DFT results

Rb2CaBr4 (C2/m), (110) surface, 8.2 Å film
functional: r2SCAN
conduction band minimum below the vacuum level: 1.7 eV

intermetallic Pt3AgCu8, (001) surface slab, ~13 Å thick ({111} of the parent cubic lattice), outermost Cu replaced by Co
functional: HSE06
net magnetization: 0.4 μB/atom

intermetallic Rh4CoNi5(110) slab (C2/m), thickness t = 10.5 Å
functional: r2SCAN
mean distance to the closest neighbouring atom: 2.482 angstrom
slab thickness between the outermost nuclei: 9.721 angstrom
smallest interatomic separation: 2.400 angstrom

Mg4Zn3 (P6/mmm), neutral Mg vacancy (14-fold site), 42-atom cell
functional: HISS
density of states within about 0.4 eV of the Fermi energy: 0.286 states/eV per atom

Pb5SSe3Te (Cm), neutral Se vacancy (site 2 of 3), 30-atom cell, from the pure elements
functional: SCAN+rVV10
remark: doubtful: it includes the strain energy of another functional's geometry
energy of formation: 2.3 eV

intermetallic TaAl6, (101) surface slab, ~8 Å thick ({771} of the parent cubic lattice), outermost Al replaced by In
functional: HSEsol
density of states within about 0.2 eV of the Fermi energy: 0.459 states/eV per atom

SrLaNiO4 (I4mm), (100) surface, 7.6 Å film
functional: MACE-MPA-0 (machine-learned potential)
E_surf: 1.1 J/m²

Al4GaInN2P4 (Cm)
functional: TPSS
remark: doubtful: it includes the strain energy of another functional's geometry
ΔEf: -0.6 eV/atom

LaLuO3 (lanthanum lutetium oxide) (P63/mmc)
functional: HSE06
theoretical largest Eg near the Fermi energy: 4.725 eV
theoretical occupied-unoccupied gap: 4.725 eV
lab value: LaLuO3 (perovskite, Pnma): optical gap = 5.6 eV

B3PAsSb (Cm), (010) surface, 3.4 Å film
functional: MS1
remark: doubtful: it includes the strain energy of another functional's geometry
E_surf: 1.0 J/m²

Co4Hf3Ge2Si2 (Immm), point defect V_Ge^{×}, 33-atom simulation cell, with respect to the elemental phases
functional: r2SCAN+rVV10
energy of formation: 3.1 eV

NiAs-type SnAu, point defect Y_Au, substitution level 1/16
functional: r2SCAN+SOC
density of states within about 0.4 eV of the Fermi energy: 0.372 states/eV per atom

U2AsN2(11-20) slab (P-3m1), thickness t = 3.8 Å
functional: r2SCAN
density of states within about 0.2 eV of the Fermi energy: 0.932 states/eV per atom
spin polarisation near the Fermi level: 100 %
maximum local spin moment: 1.266 μB

Al3B5N5P3 (Cm), neutral Al vacancy (site 3 of 3), 32-atom cell
functional: r2SCAN+D3(BJ)
average outward displacement of the defect's nearest neighbors: 0.236 angstrom
greatest distance moved by any host atom: 0.492 angstrom

yttrium rhodium aluminum germanide (YRhAl4Ge2) (R-3m)
functional: LDA
density of states within about 0.4 eV of the Fermi energy: 0.276 states/eV per atom

Ag2Zr2Si3Ge (P-4m2)
functional: PBEsol
density of states within about 0.4 eV of the Fermi energy: 0.392 states/eV per atom
energy of mixing ΔE_mix (reference states: ZrAgGe2 and ZrAgSi2, both in space group P4/nmm): 8.582 meV atom⁻¹

Sc3Ru2PdIn3 (P-62m), (10-10) surface, 19.8 Å film
functional: MS-PBEl
vacuum work function: 3.7 eV

Mo2W2Si6GeC9 (R3m), intermediate pair
functional: r2SCAN+SOC
density of states within about 0.4 eV of the Fermi energy: 0.319 states/eV per atom

HfSnO4 (P-421m), neutral H interstitial, 24-atom cell
functional: AM05
theoretical largest Eg near the Fermi energy: 2.672 eV
theoretical occupied-unoccupied gap: 0.000 eV

strontium calcium telluride (Sr4CaTe5) (I4/mmm), (110) slab, thickness t = 13.1 Å
functional: PBEsol
VBM depth below vacuum: 4.6 eV

Ge7Si3C4 (Cm), point defect V_Ge^{×} (site 3 of 7), supercell of 42 atoms
functional: GFN1-xTB (tight binding)
density of states within about 0.4 eV of the Fermi energy: 0.209 states/eV per atom

intermetallic Nb4WMo5(110) slab (P4/mmm), thickness t = 4.5 Å
functional: LDA
remark: doubtful: it includes the strain energy of another functional's geometry
E_surf: 3.1 J/m²

cesium rhodium sulfide (CsRhS2) (C2/m)
functional: r2SCAN
average volume per atom: 22 Å³/atom

CaMg5P4 (P-3m1)
functional: BEEF-vdW
ΔEf: -0.8 eV/atom